First-principles data

Crystal; System; Theory; Remark; Added lattice thermal resistivity Δ(1/κ_L) at room temperature [m K/kW]
beta-silicon nitride; Fe_Si defect, q = -1, S = 5/2, n_def = 1×10²⁰ cm⁻³, without phonon–carrier scattering, orientational average; PBEsol (partly with r2SCAN force constants) + T-matrix and Boltzmann transport; "the same calculation in r2SCAN missed its lab check on dopants that give free carriers; the defect's scattering is probably a little low; leaves out scattering by the defect's spin or reorientation; this method makes the pure crystal's conductivity far too high"; 6.7